Simulation summary

## BaMgSe2 (space group Cmcm)
DFT (PBEsol) results
remark: without LO-TO splitting
highest phonon wavenumber at q = 0 (without LO–TO splitting): 316 cm-1

## Au2SnSTe2 (space group P3m1)
r2SCAN meta-GGA results
formation enthalpy: -0.08 eV per atom

## CaGeO3 perovskite (space group Pnma), -2.25% biaxial strain in the (100) plane, other dimensions held
r2SCAN+D3(BJ) results
εs: 14.4
measured: CaGeO3 (perovskite, Pnma): static permittivity 25 (approximate, decompressed high-pressure phase, infrared reflectivity)

## CuRhYZn (space group F-43m, #216)
PBEsol+SOC results
remark: doubtful: it includes the strain energy of another functional's geometry
formation enthalpy: -0.33 eV per atom

## LiNbO3-type zinc metagermanate
r2SCAN meta-GGA results
crystal density: 6.482 g/cm^3
average distance from each atom to its closest neighbor: 1.897 Å
a: 5.026 Å
lattice parameter c: 13.07 Å
closest interatomic contact involving zinc: 1.978 Å

## LaInSiSn (space group Pmmm)
PET-OMAD-S (machine-learned potential) results
remark: without LO-TO splitting
highest phonon wavenumber at q = 0 (without LO–TO splitting): 194 cm-1

## Mg2Pd (space group I4/mmm, #139)
DFT (PBEsol) results
mean density of states in a window of roughly ±0.2 eV centred on EF: 0.369 states/eV per atom
average vF: 8.621 10⁵ m/s
polarization-averaged intraband plasma energy: 7.078 eV
in-plane Drude plasma frequency: 7.284 eV
bare c-axis plasma frequency ωp,c: 6.647 eV
product of resistivity and electron mean free path, averaged over directions: 9.826 10⁻¹⁶ Ω m²

## CMo3N3Ti (space group Pm-3m, #221), lattice fixed to that of TiNb3CN3
r2SCAN meta-GGA results
average distance from each atom to its closest neighbor: 2.196 Å
average distance from the Mo site to its 6 nearest neighbors: 2.196 Å

## O6PtSrW (space group P312, #149)
r2SCAN0+SOC results
V/N: 13.9 A^3/atom

## BeTe2Zn (space group P3m1, #156)
DFT (PBEsol) results
calculated VBM–CBM gap: 1.64 eV

## AgGaHg2SSe3 (space group Cm, #8)
HSE06 hybrid DFT results
V/N: 26.4 A^3/atom

## CoPS (space group P213)
r2SCAN meta-GGA results
a: 5.405 Å
crystal density: 5.131 g/cm^3
average distance from each atom to its closest neighbor: 2.183 Å
average distance between S and its 4 nearest neighbours: 2.241 Å
measured: CoPS (pyrite-type derivative, tetragonal): density 5.08 g/cm³ (298 K, X-ray density)

## Sb2S2Te (space group R-3m)
PET-OMAD-S+D3(BJ) (machine-learned potential) results
bulk modulus K: 46 GPa

## ordered Rb0.25K0.5Na0.25Cl (space group P2/m, #10)
PET-MAD-S 1.6 (machine-learned potential) results
bulk modulus K: 20 GPa

## BaGaMgSn2 (space group I-4m2, #119)
DFT (PBEsol) results
mean density of states in a window of roughly ±0.2 eV centred on EF: 0.437 states/eV per atom
Hill shear modulus: 10.40 GPa
Young's modulus (Voigt–Reuss–Hill average): 28.78 GPa
elastic stiffness constant C11: 53.94 GPa
elastic stiffness constant C12: 32.07 GPa
elastic stiffness constant C13: 35.96 GPa

## L1₁-ordered CuPt, at 3 gigapascals
HSE06 hybrid DFT results
calculated VBM–CBM gap: 0.00 eV

## Co6GeSi2Zn3 (space group Cmmm, #65), +2% isotropic strain within the (001) plane
SevenNet-0 (machine-learned potential) results
min. optical phonon freq. at Γ (imag. as negative): 63.95 cm-1

## Au2YZn3 (space group P6/mmm, #191)
SOGGA results
formation enthalpy: -0.51 eV per atom

## matlockite-type BaClF, +2.4% [001]/[110] shear strain
r2SCAN+D4 results
remark: without LO-TO splitting
highest phonon wavenumber at q = 0 (without LO–TO splitting): 287 cm-1

## ordered Mg0.5Cd0.5S0.25Te0.75 (space group Cm, #8), -2.4% isotropic strain within the (001) plane
DD-r2SCANH results
calculated VBM–CBM gap: 2.53 eV

## ordered Hg0.5Cd0.5S0.5Te0.5 (space group R3m, #160)
r2SCAN meta-GGA results
crystal density: 6.426 g/cm^3
average distance from each atom to its closest neighbor: 2.626 Å
a: 4.423 Å
lattice parameter c: 21.63 Å
average distance from the Hg site to its 4 nearest neighbors: 2.701 Å

## Au3Ti (space group Pm-3m, #221)
r2SCAN meta-GGA results
V/N: 17.5 A^3/atom

## MgZnSe2 (space group R3m)
r2SCAN meta-GGA results
a: 4.101 Å
lattice parameter c: 20.17 Å
crystal density: 4.199 g/cm^3
average distance from each atom to its closest neighbor: 2.484 Å

## F3O3Rb3Te (space group R3, #146)
DFT (PBEsol) results
formation enthalpy: -1.99 eV per atom

## Nb2MoRu9 (space group P-3m1)
PET-MAD-S 1.6 (machine-learned potential) results
min. optical phonon freq. at Γ (imag. as negative): 89.67 cm-1

## Al2O6W (space group P-31m, #162)
DFT (PBEsol) results
V/N: 9.3 A^3/atom

## ZnTaPt2 (space group Pmm2)
r2SCAN-L results
calculated VBM–CBM gap: 0.00 eV

## CaNiRh (space group Imma, #74)
r2SCAN+rVV10 results
formation enthalpy: -0.32 eV per atom

## Al6BaCu (space group P4/mmm, #123)
SOGGA results
V/N: 19.8 A^3/atom

## Ru2CuAl (space group P4/mmm)
DFT (PBEsol) results
bulk modulus K: 234 GPa

## anti-CdI2-type dititanium oxide, uniaxially strained by -1% along [1-100]
r2SCAN meta-GGA results
V/N: 12.0 A^3/atom

## Ba2SrPbSe4 (space group P2/m), +0.75% biaxial strain in the (001) plane
r2SCAN meta-GGA results
V/N: 33.6 A^3/atom